DFT (r2SCAN) gives molybdomenite (PbSeO₃) a Frohlich constant for electrons of 3.03, an electron polaron binding energy of 107 meV, a conduction-band polaron mass of 1.0 mₑ, a Fröhlich coupling constant α for holes of 6.34 and a ⟨ħω_LO⟩ of 34 meV.
HSE06 with spin–orbit coupling predicts that holes in the valence band of H2 Na3 Np1 O6 [Fdd2, #43] has a peak thermoelectric power factor per relaxation time at 300 K of 5.3 ×10¹⁰ W/(m K² s), a peak thermoelectric power factor per relaxation time at 600 K of 5.4 ×10¹⁰ W/(m K² s) and a peak thermoelectric power factor per relaxation time at 900 K of 4.9 ×10¹⁰ W/(m K² s).
HSE06 with spin–orbit coupling predicts that electrons as charge carriers in In1 Ni2 Sb1 Zr2 [I4̄2d, #122] has a S (600 K, doping 1e+18 cm⁻³) of -441 uV/K, a S (600 K, doping 1e+19 cm⁻³) of -415 uV/K, a S (600 K, doping 1e+20 cm⁻³) of -226 uV/K and a S (600 K, doping 1e+21 cm⁻³) of -72 uV/K.
HSE06 with spin–orbit coupling predicts that holes in the valence band of Cd2 Hg1 O3 [R3̄m, #166] has a peak thermoelectric power factor per relaxation time at 300 K of 52 ×10¹⁰ W/(m K² s), a peak thermoelectric power factor per relaxation time at 600 K of 91 ×10¹⁰ W/(m K² s) and a peak thermoelectric power factor per relaxation time at 900 K of 110 ×10¹⁰ W/(m K² s).
r²SCAN with spin–orbit coupling predicts that holes in SrZrSi2O7 [P21/c] (remark: The holes are so heavy that they may hop rather than move in bands, which the calculation assumes) has a S (900 K, doping 1e+18 cm⁻³) of 794 uV/K, a S (900 K, doping 1e+19 cm⁻³) of 596 uV/K, a S (900 K, doping 1e+20 cm⁻³) of 398 uV/K and a S (900 K, doping 1e+21 cm⁻³) of 202 uV/K.
HSE06 with spin–orbit coupling predicts that electrons as charge carriers in Ce1 Hf3 O8 [P1̄, #2] (remark: The electrons are so heavy that they may hop rather than move in bands, which the calculation assumes) has a S (900 K, doping 1e+18 cm⁻³) of -912 uV/K, a S (900 K, doping 1e+19 cm⁻³) of -714 uV/K, a S (900 K, doping 1e+20 cm⁻³) of -515 uV/K and a S (900 K, doping 1e+21 cm⁻³) of -316 uV/K.
r²SCAN with spin–orbit coupling gives Ba2Ca2Sb2S [I4/mmm] (remark: The undoped crystal's own electrons and holes change the coefficient by 10 μV/K or more up to 10¹⁹ per cm³ at 900 K, and the second set's often at heavier doping and lower temperature too. Those values hang on the gap, and on giving electrons and holes the same relaxation time. r2SCAN usually makes a gap too narrow. HSE06 gives these bands a gap of 0.88 eV) a Seebeck coefficient S (undoped, DOS scattering, 600 K) of -388 uV/K and a Seebeck coefficient S (undoped, DOS scattering, 900 K) of -301 uV/K.
DFT (r2SCAN) gives F4 Zr1 [P1̄, #2] (at 300 K) a phononic part of the thermal conductivity for heat flow along the crystallographic a axis of 3.3 W m-1 K-1, a lattice thermal conductivity along the b axis of 3.4 W m-1 K-1 and a κ_lat (c axis) of 2.6 W m-1 K-1.